Simulation summary

* dehydrated amorphous SiO2 with strained, exposed Si sites and 1.4 free OH/nm², C atom (in C6H16NSi; bonded to H, N and 2 C; one of 2 alike) of reacted SiH3(NiPr2) (split into C6H16NSi (on O) and H (on Si)), surface concentration Γ = 0.69 nm⁻²: r2SCAN+rVV10 (remark: one small patch, and a learned potential made the glass; the surface is metastable, as it has a lower form; other products may be lower) d_C-H 1.09 angstrom, d_C-N 1.47 angstrom, length of the C–C bond 1.53 angstrom, Δz above the uppermost heavy atom of the adsorbate-free surface 2.1 angstrom
* substrate-free HfO2 film 8 cation layers thick, cut parallel to the (100) plane of the tetragonal P42/nmc crystal, both surfaces with 1 × (2 Cl in place of one O) per 37 Å² cell each, indexed to a 3.6 Å × 3.6 Å × 5.2 Å cell: one-shot HSE06 on r2SCAN+rVV10 orbitals and geometries (remark: this method missed its lab check; it may have no barrier to the lower form; only metastable; the k-mesh can miss a band edge) ionisation energy from the bulk band edge (mean of both faces) 9.88 eV
* bare Ru(0001), reaction Hf(NMe2)4 → C8H23HfN4* + H* (by C-H scission; Hf(NMe2)4 = tetrakis(dimethylamido)hafnium) at a full inhibitor layer of 2,2,6,6-tetramethyl-3,5-heptanedione (enol) (bound by Hthd → C11H19O2* + ½ H2; 1.9 per nm²), 1.57 nm² cell: rev-vdW-DF2//r2SCAN+rVV10 (remark: not checked against measurements) transition-state energy relative to the separated reactants 1.00 eV, activation barrier relative to the adsorbed state 1.56 eV, change in transition-state energy due to the inhibitor (inhibited − uninhibited, most favorable site on each) 3.83 eV
* InGaZnO4 in a low-density amorphous state at 4.75 g/cm³, Zn atom (bonded to 4 O at 1.93 to 2.07 Å), non-defective cell, melt-quench realization 3: HSE06 on r2SCAN geometries (remark: such values missed their lab check; a learned potential made the glass) nuclear quadrupole coupling constant C_Q of ⁶⁷Zn 18.4 MHz
* the third intermediate in the aqueous oxidation of the Ga-P bond of Ga(OH)2(H2O)-PH2 (a cluster model of GaP) by Br2, 3 further explicit waters, etchant at 1 mol/L, multistep oxidation; at this point: with the bond whole and a new group other than water on the metal after the oxidant has split: B3LYP-D4/C-PCM Ga(central)–P(leaving) bond length 2.463 angstrom, new Ga–Br bond length 2.677 angstrom, angle between the newly formed bond and the leaving-group bond 73 deg
* an O vacancy holding one H in amorphous Ga-Zn oxide (Ga:Zn = 1:5), mean over sites: DD-PBE0 (remark: a learned potential made the glass; not checked against measurements) reaction energy per H for filling the vacancy from H2 gas (negative = favorable), charge state 0 when empty and +1 when filled, Fermi level at the CBM 0.17 eV, reaction energy per H for filling the vacancy from H2 gas (negative = favorable), charge state +2 when empty and +1 when filled, Fermi level at the CBM -1.60 eV
* intact H2 molecule in the interstitial space of amorphous In–Ga–Zn oxide (In/Ga/Zn = 1/4/1), EF = EC, H2 gas reference: HISS (remark: a learned potential made the glass; not checked against measurements) standard deviation of the formation energy of intact H2 over void-adjacent sites in charge state 0 0.08 eV
* short-circuited Pt/PbTiO3/Pt heterostructure (tetragonal P4mm film, all layers (001)-oriented), 17 cation planes thick, ending in TiO2, fcc Pt strained to fit the film, abrupt single-domain model, with Sn in place of all the outermost cations at its top interface, polarized toward the top interface: LDA on r2SCAN+rVV10 geometries (remark: not checked against measurements; carriers spilled into the film in r2SCAN+rVV10, so barriers and fields reflect a pinned band edge, not the interface) out-of-plane electric field E_film (negative if opposed to the polarization P) 3.2 MV/cm